| Formula | System | Method | Remark | Result |
|---|---|---|---|---|
| gaseous Cr(CO)5(NH3) | name: amminepentacarbonylchromium | B2GP-PLYP-D3(BJ)//ωB97X-D3(BJ) | not checked against measurements; spin-contaminated | VEA -0.28 eV; adiabatic electron affinity (optimised anion fragmented but still loosely held together) 0.51 eV; VDE (fragmented anion, loosely held together) 2.06 eV |
| gaseous Co(EtCp)(OH) | name: (ethylcyclopentadienyl)(hydroxo)cobalt | ωB97M-V//ωB97X-D3(BJ) | not checked against measurements | VEA 0.72 eV; EA_adiab 0.95 eV; VDE of the anion 1.00 eV |
| gaseous NiH | name: nickel monohydride | B2GP-PLYP-D3(BJ)//ωB97X-D3(BJ) | not checked against measurements; spin-contaminated; this method's vertical and adiabatic electronic energies are in an impossible order, so at least one is poor | VEA 0.49 eV |